Simulation summary

compound; case; method; remark; quadrupole coupling C_Q of ¹⁷O [MHz]
amorphous InGaZnO4; "O atom (bonded to 3 In and 1 Zn; 3.11 Å from the defect) at an O vacancy holding two H (charge +2; as one H on metal and a hydroxyl; the missing O was bonded to 2 In and 1 Zn; nearest metals In at 2.0 Å, In at 2.3 Å, Zn at 2.7 Å, Ga at 3.4 Å and Ga at 3.6 Å)"; HSE06 on r2SCAN geometries; "such values missed their lab check; a learned potential made the glass; the structure isn't a minimum in HSE06"; -1.43